Q: What does r2SCAN give for niobium(IV) oxide (NbO2) (P21/c)?
A: The ΔE_hull is 43 meV/atom.

Task: estimate the HSE06+SOC result for n-type carriers in VAg3Se3S (R3m) (remark: The electrons are so heavy that they may hop rather than move in bands, which the calculation assumes).
Answer: Seebeck coefficient at 600 K and a carrier concentration of 1e+18 cm⁻³ -846 μV/K, Seebeck coefficient at 600 K and a carrier concentration of 1e+19 cm⁻³ -648 μV/K, Seebeck coefficient at 600 K and a carrier concentration of 1e+20 cm⁻³ -449 μV/K and Seebeck coefficient at 600 K and a carrier concentration of 1e+21 cm⁻³ -252 μV/K

Task: estimate the r2SCAN result for ordered BaPt3In0.5Al0.5 (R-3m).
Answer: electric field gradient (EFG) Vzz at platinum nuclei 25.8 ×10²¹ V/m² and ηQ(Pt) 0.64

Q: What does r2SCAN give for Au-197 Mossbauer data on ordered Hf0.5Zr0.5AuGa (P-6m2)?
A: The quadrupolar splitting for Au is 0.50 mm/s, the electric field gradient (EFG) Vzz at gold nuclei is 4.71 ×10²¹ V/m² and the ηQ(Au) is 0.00.

Task: estimate the r2SCAN result for Co2Zr2La (I4/mmm) (remark: The state that began with all its spins parallel has lost its moments, and lies 2.3 meV per spin above this order in r2SCAN, which is far less than parallel spins do in the model. So its spins don't follow the model, and none of these values can be relied on).
Answer: asymptotic Curie temperature -24 K

Q: What does r2SCAN give for IrCoLa2 (Amm2)?
A: The TN is 269 K, the asymptotic Curie temperature is 114 K, the spin-wave bandwidth is 362 meV and the maximum magnon velocity v_max is 84 km/s.

Task: estimate the r2SCAN+rVV10 result for RhBa2 (P63mc).
Answer: ρλ product along the least favorable axis 76.6 ×10⁻¹⁶ Ω m²

Q: What does r2SCAN+rVV10 give for Au-197 Mossbauer data on Bi4Au3Ce3 (I-43d)?
A: The quadrupolar splitting for Au is -0.26 mm/s, the electric field gradient (EFG) Vzz at gold nuclei is -2.46 ×10²¹ V/m² and the ηQ(Au) is 0.15.

Q: What does r2SCAN give for Ga2IrHf (Cmcm)?
A: The ηQ(Hf) is 0.58, the magnitude of CQ(Hf) is 1747 MHz, the highest-frequency Hf NQR line is 361 MHz, the electric field gradient (EFG) Vzz at iridium nuclei is 17.5 ×10²¹ V/m² and the ηQ(Ir) is 0.56.

Task: estimate the HSE06 result for the Mg vacancy (VMg) in GaMg2AgS4 (I-42m) (remark: further charges may be stable).
Answer: trap level Et − Ev (2+/0) 0.69 eV and trap depth Ec − Et (2+/0) 2.58 eV

Task: estimate the r2SCAN+rVV10 result for OsY6Cl10 (P-1).
Answer: average volume per atom 27 Å³/atom

Task: estimate the r2SCAN+rVV10 with HSE06 band edges result for the In self-interstitial (In_i) in ordered In0.875Al0.125P (F-43m) (in the growth environment that most promotes this defect) (remark: further charges may be stable).
Answer: defect formation energy at the valence band maximum (q = +3) 0.20 eV, defect formation energy at the valence band maximum (q = +2) 1.01 eV, defect formation energy at the valence band maximum (q = +1) 2.18 eV and defect formation energy at the valence band maximum (q = 0) 3.86 eV

Q: What does r2SCAN give for the 197Au Mössbauer spectrum of BaPtAuZn2 (I4mm)?
A: The quadrupolar splitting for Au is -2.01 mm/s, the electric field gradient (EFG) Vzz at gold nuclei is -18.9 ×10²¹ V/m² and the ηQ(Au) is 0.00.

Task: estimate the r2SCAN+rVV10 result for Pb(001) bonded to N-terminated Ta2N(0001).
Answer: equilibrium wetting angle θeq 65 deg

Q: What does r2SCAN+rVV10 give for GaInSeS2 (Cmc21)?
A: The rms displacement of Se along the a axis at 298 K is 0.093 angstrom, the rms displacement u_rms of Se along [010] at T = 298 K is 0.106 angstrom, the rms thermal displacement of Se atoms parallel to c at 298 K is 0.106 angstrom, the rms displacement of S along the a axis at 298 K is 0.104 angstrom, the rms displacement u_rms of S along [010] at T = 298 K is 0.113 angstrom and the rms thermal displacement of S atoms parallel to c at 298 K is 0.095 angstrom.

Task: estimate the r2SCAN+SOC result for Zn2Pt2NiCoTi2 (P-4m2).
Answer: Co orbital moment for magnetization along the c axis 0.039 μB and Co orbital magnetic moment (spin quantization axis along [110]) 0.041 μB

Task: estimate the HSE06+SOC result for FeMnTaGe (F-43m).
Answer: thermopower S (undoped, T = 600 K) -426 μV/K and thermopower S (undoped, T = 900 K) -299 μV/K

Q: What does r2SCAN give for Hg2RbFr3F9 (P-3m1)?
A: The spin-wave bandwidth is 1090 meV.

Task: estimate the r2SCAN result for buetschliite (K2CaC2O6) (evaluated at temperature T = 300 K).
Answer: a-axis lattice thermal conductivity 2.5 W/mK, b-axis lattice thermal conductivity 2.5 W/mK and κL,c 1.8 W/mK

Q: What does r2SCAN+rVV10 give for Fm-3m SrSe(100) on Fd-3m ZnAl2S4(100)?
A: The work of separation is 0.63 J/m².

Q: What does r2SCAN give for Ga2AuPd2 (P4/mbm)?
A: The electric field gradient (EFG) Vzz at gold nuclei is 0.78 ×10²¹ V/m² and the ηQ(Au) is 0.00.

Task: estimate the r2SCAN result for Ir-193 Mossbauer data on Ir2ScSi2 (I4/mmm).
Answer: quadrupolar splitting for Ir 0.33 mm/s, electric field gradient (EFG) Vzz at iridium nuclei 2.14 ×10²¹ V/m² and ηQ(Ir) 0.00

Q: What does r2SCAN give for Ba3Np2O4N3 (P-1)?
A: The average volume per atom is 18 Å³/atom.

Task: estimate the r2SCAN+rVV10 with HSE06 band edges result for a bilayer with WSi2N4 on top of BiTeCl (remark: unreliable, as it has next to no gap).
Answer: Ec(WSi2N4) - Ec(BiTeCl) 2.912 eV